| formula | case | theory | remark | result |
|---|---|---|---|---|
| HCl on the clean SrO-terminated tetragonal SrTiO₃(001) surface | coverage 0.83 per nm², reacted: split into Cl (on Sr) and H (on O), 1 Cl-H bond opened | r2SCAN+rVV10 | not checked against measurements; the real surface's reconstruction is left out; other products may be lower | reactive adsorption energy relative to the gas-phase molecule (negative = exothermic) -2.70 eV |
| CH₃Cl(ads) → CH₃(ads) + Cl(ads) on the Rh(111) surface | - | harmonic transition-state theory on r2SCAN+rVV10//rev-vdW-DF2 | the same calculation in rev-vdW-DF2 missed its lab check on barriers; the slab's lower magnetic state isn't used | log10 k_fwd (s⁻¹) at 200 °C 4.9; log10 k_fwd (s⁻¹) at 300 °C 6.4; log10 k_fwd (s⁻¹) at 400 °C 7.4; log10 of the reverse reaction rate per site in s⁻¹ at unit coverages and 300 °C -6.6; log10 of the reactive sticking coefficient at 300 °C -2.4 |
| InGaZnO₄ in the amorphous phase | O atom (bonded to 2 In, 1 Ga and 1 Zn; 3.22 Å from the defect) at interstitial H (charge -1; as H on metal; nearest metals Zn at 1.7 Å, In at 2.1 Å, Zn at 2.9 Å, Ga at 3.0 Å and In at 3.2 Å) | r²SCAN | not checked against measurements; a learned potential made the glass; usually not the lowest form at this charge; includes a lasting rearrangement of the glass; without the cell's charged background, about 0.2 eV higher per unit of positive charge; with the core hole its sign may differ | initial-state O 1s core-level binding energy shift relative to the O average in the defect-free film 0.16 eV; initial-state O 1s core-level binding energy shift relative to the same atom in the defect-free structure -0.03 eV |
| the gas-phase dissociative ionization e⁻ + Zr(O)H2 → Zr(O)H⁺ + H + 2 e⁻ | - | r2SCAN-D4//ωB97X-D3(BJ) | not checked against measurements | thermochemical onset at 0 K 9.93 eV |
| bare Ru(0001) | reaction HfCp(NMe2)3 → C11H22HfN3* + H* (by C-H scission; HfCp(NMe2)3 = (cyclopentadienyl)tris(dimethylamido)hafnium) at a full inhibitor layer of N,N-dimethylaniline (bound by PhNMe2 → C8H10N* + ½ H2; 1.9 per nm²), 1.57 nm² cell | r2SCAN+rVV10 | - | interatomic distance between the reacting carbon and hydrogen atoms at the transition state 2.03 angstrom; interatomic distance between the reacting hydrogen and ruthenium atoms at the transition state 1.71 angstrom; interatomic distance between the reacting carbon and ruthenium atoms at the transition state 3.05 angstrom |
| interstitial O₂ molecule in amorphous In-Ga-Zn oxide (In:Ga:Zn = 3:1:1) | void-adjacent site average, E_F = E_CBM, vs. O₂(g) | HSE06 | a learned potential made the glass; not checked against measurements, and a related check on crystals missed; without dispersion | E_form, charge state 0 0.96 eV; E_form, charge state -1 0.64 eV; E_form, charge state -2 0.58 eV |
| K adatom on free-standing graphene with a divacancy | - | RPBE on r2SCAN+rVV10 geometries | not checked against measurements | E_b for penetration through the sheet, from the landing site 7.44 eV |
| sapphire (Al₂O₃) | (C_Al + Oᵢ) complex, charge 0, spin 1/2, about C1 symmetry, nucleus: O with 3 Al at 1.82 to 1.88 Å and 1 O at 1.84 Å, with the most spin | HSE06 | this charge is never the stable one | p contribution to the site's PAW-sphere spin magnetisation 0.517 electrons |